Calculated properties

## Ba5Bi2OTe in P4/mmm
HSE06 with spin–orbit coupling results
intrinsic a-axis conductivity per unit relaxation time (σ_a/τ) at T = 300 K: 0.00076 ×10¹⁸ per Ω m s
intrinsic a-axis conductivity per unit relaxation time (σ_a/τ) at T = 600 K: 0.090 ×10¹⁸ per Ω m s
intrinsic a-axis conductivity per unit relaxation time (σ_a/τ) at T = 900 K: 0.55 ×10¹⁸ per Ω m s
undoped electrical conductivity over relaxation time along the c axis at 300 K: 6.7e-05 ×10¹⁸ per Ω m s
undoped electrical conductivity over relaxation time along the c axis at 600 K: 0.0077 ×10¹⁸ per Ω m s
undoped electrical conductivity over relaxation time along the c axis at 900 K: 0.051 ×10¹⁸ per Ω m s

## V₃NiIr₂ in Cmmm, #65
r2SCAN results
absolute value of eQV_zz/h at the iridium nucleus: 100 MHz
highest nuclear quadrupole resonance frequency of iridium: 50.8 MHz

## CePtGa₃ in I4mm, #107
r2SCAN results
V_zz(Pt): -1.44 ×10²¹ V/m²
asymmetry parameter η of the Pt EFG tensor: 0.44

## BaZnSbF in P4/nmm, #129
GW (G₀W₀@HSE06) results
computed E_gap: 0.5 eV

## NiIrSn₂ in Pnnm, #58
r2SCAN results
V_zz(Ir): -23.2 ×10²¹ V/m²
asymmetry parameter η of the Ir EFG tensor: 0.62

## ZrTi2O in Cmmm, neutral Zr vacancy, Zr-rich
r2SCAN results
remark: ends as Ti on Zr's site beside a vacancy of Ti
defect formation enthalpy ΔH_f: 2.8 eV

## WSb2O6 in P-1, W on Sb's site, site 2i at 0.38 0.92 0.33, in the growth that favours it most
r2SCAN with HSE06 band edges results
remark: further charges may be stable
formation energy at the VBM for charge state +3: -3.73 eV
formation energy at the VBM for charge state +2: -1.65 eV

## La₂HfIr₄Ge₃ in P-4m2, #115
r2SCAN results
absolute value of eQV_zz/h at the hafnium nucleus: 685 MHz
highest nuclear quadrupole resonance frequency of hafnium: 147 MHz

## ZnMn₃O₁₀ in P1, #1
r2SCAN+U+rVV10 results
electron effective mass: 6.50 m_e

## Mn4ZnGa3 in Pmmm
r2SCAN with spin–orbit coupling results
MAE density: 0.0017 MJ/m³
magnetocrystalline energy: 0.0003 meV per magnetic atom

## Sr₄RhGe in C2/c, #15
r2SCAN results
cell volume per atom: 34 Å³/atom

## HfPt₂Au in Pmmn, #59
r2SCAN results
V_zz(Au): 18.6 ×10²¹ V/m²
asymmetry parameter η of the Au EFG tensor: 0.20
absolute value of eQV_zz/h at the gold nucleus: 246 MHz
highest nuclear quadrupole resonance frequency of gold: 124 MHz

## Y₅Ir₂O₁₂ in C2/m, #12, (100) surface, outermost layer 2 Y, subsurface 2 O, from the bulk band edges
HSE06 results
surface EA: 2.4 eV

## C44H28LiN4 in P-1
r2SCAN+rVV10 results
enthalpy of formation: 0.0 eV atom⁻¹

## LaMnSb₂ in P4/nmm, #129
r2SCAN with spin–orbit coupling results
La orbital moment for magnetization along the c axis: 0.011 Bohr magnetons
Mn orbital moment for magnetization along the c axis: 0.020 Bohr magnetons
m_orb(La) for M ∥ a: -0.003 Bohr magnetons
m_orb(Mn) for M ∥ a: 0.027 Bohr magnetons

## AgAuZn₃ in Pnma, #62, gold-197 Mössbauer spectra
r2SCAN results
quadrupole splitting (QS) at the Au site: 0.64 mm/s
V_zz(Au): 5.53 ×10²¹ V/m²
asymmetry parameter η of the Au EFG tensor: 0.72

## Ca₅CuAu₂ in Pbam, #55
r2SCAN results
V_zz(Au): 3.60 ×10²¹ V/m²
asymmetry parameter η of the Au EFG tensor: 0.64

## VRuPt₂ in P4/mmm, #123
r2SCAN with spin–orbit coupling results
V orbital moment for magnetization along the c axis: -0.019 Bohr magnetons
Ru orbital moment for magnetization along the c axis: 0.046 Bohr magnetons
Pt orbital moment for magnetization along the c axis: 0.029 Bohr magnetons
m_orb(Ru) for M ∥ a: 0.046 Bohr magnetons
m_orb(Pt) for M ∥ a: 0.020 Bohr magnetons

## BiMn₂O₂(PO₄) in Pnma, #62, T = 300 K
r2SCAN+U results
median lifetime of phonons carrying heat along the best-conducting direction: 1.9 ps

## La₄IrPt₂ in C2/m, #12
r2SCAN results
second-order elastic constant C15: 2.6 GPa
second-order elastic constant C25: -0.2 GPa

## Y3MgRhIr2In2 in Amm2
r2SCAN results
V_zz(Ir): 22.4 ×10²¹ V/m²
asymmetry parameter η of the Ir EFG tensor: 0.58
absolute value of eQV_zz/h at the iridium nucleus: 443 MHz
highest nuclear quadrupole resonance frequency of iridium: 234 MHz

## MoNi4Pt3 in I4/mmm
r2SCAN results
mean Ni spin magnetic moment including the spin polarization it induces: 0.54 Bohr magnetons

## CaIrGe₂ in Cmcm, #63
r2SCAN results
V_zz(Ir): 10.0 ×10²¹ V/m²
asymmetry parameter η of the Ir EFG tensor: 0.82

## Sr₅Ge₂P in I4/mcm, #140
r2SCAN results
distance between nearest germanium atoms: 2.64 angstrom
distance between the nearest strontium and germanium atoms: 3.25 angstrom
distance between the nearest strontium and phosphorus atoms: 3.40 angstrom